First-principles data

Crystal  System  Theory  Remark  ¹¹⁵In NQCC (C_Q) [MHz]
low-density amorphous InGaZnO4 (5.24 g/cm³)  In atom (bonded to 6 O; 3.40 Å from the defect) at interstitial H (charge +1; as a hydroxyl; nearest metals Ga at 2.5 Å, Zn at 2.7 Å, In at 2.9 Å, Ga at 3.0 Å and In at 3.0 Å)  HSE06 on r2SCAN geometries  such values missed their lab check, which had only other elements; a learned potential made the glass  332
amorphous In-Ga-Zn-O (In:Ga:Zn = 2:1:1)  In atom (bonded to 6 O; 3.80 Å from the defect) at an O vacancy holding one H (charge +1; as H on metal; the missing O was bonded to 1 In and 2 Ga; nearest metals Ga at 1.8 Å, In at 2.0 Å, Ga at 2.7 Å, Zn at 3.2 Å and In at 3.3 Å)  LAK on r2SCAN geometries  such values missed their lab check, which had only other elements; a learned potential made the glass  -104
amorphous In2O3  In atom (bonded to 6 O at 2.14 to 2.41 Å), defect-free, quenched sample 4  r2SCAN with semicore states  such values missed their lab check, which had only other elements; a learned potential made the glass  167
amorphous In-Ga-Zn-O (In:Ga:Zn = 2:1:2)  In atom (bonded to 5 O at 2.04 to 2.26 Å), melt-quench model no. 3, without defects  LAK on r2SCAN geometries  such values missed their lab check, which had only other elements; a learned potential made the glass  298
amorphous indium-gallium oxide (3:1 In:Ga)  In atom (bonded to 6 O at 2.08 to 2.58 Å), melt-quench model no. 2, without defects  r2SCAN with semicore states  such values missed their lab check, which had only other elements; a learned potential made the glass; the sign means little, as η is near 1  -312
amorphous In-Ga-Zn-O (In:Ga:Zn = 3:1:1)  In atom (bonded to 5 O; 3.35 Å from the defect) at interstitial H (charge +1; as a hydroxyl; nearest metals In at 2.6 Å, In at 2.7 Å, Zn at 2.9 Å, In at 2.9 Å and In at 3.1 Å)  HSE06 on r2SCAN geometries  such values missed their lab check, which had only other elements; a learned potential made the glass  -337
amorphous In-Ga-Zn-O (In:Ga:Zn = 2:2:1)  In atom (bonded to 6 O at 2.13 to 2.35 Å), melt-quench model no. 1, without defects  HSE06 on r2SCAN geometries  such values missed their lab check, which had only other elements; a learned potential made the glass  206